DFT results

crystal & symmetry & method & remark & result \\
\hline
BaBi2HfO6 & R3 & HSE06 & - & a-axis length 6.076 angstrom; length of lattice vector c 15.36 angstrom; mass density 8.417 g/cm^3; average distance from each atom to its closest neighbor 2.181 angstrom; minimum distance from Bi to its nearest neighbors 2.197 angstrom; maximum first-shell bond length around bismuth 2.648 angstrom \\
La2YMn4Sn4 & Immm, orthorhombic & PBEsol & not the ground state & a-axis length 4.625 angstrom; lattice constant b 7.054 angstrom; length of lattice vector c 14.93 angstrom; mass density 7.235 g/cm^3; average distance from each atom to its closest neighbor 2.797 angstrom \\
InGaAs$_{2}$ & Cmmm & r2SCAN & - & a-axis length 6.152 angstrom; lattice constant b 14.84 angstrom; length of lattice vector c 3.697 angstrom; mass density 6.582 g/cm^3; average distance from each atom to its closest neighbor 2.814 angstrom; closest interatomic contact involving gallium 2.856 angstrom \\
NbAu$_{4}$ & R$\bar{3}$m & r2SCAN & - & a-axis length 2.915 angstrom; length of lattice vector c 35.86 angstrom; mass density 16.62 g/cm^3; average distance from each atom to its closest neighbor 2.897 angstrom \\